Computed values

With rVV10, we obtain for monoclinic In3GaSe3S (space group Cm, no. 8) (+0.5% [001] uniaxial strain) a volume of 28.6 Å³/atom.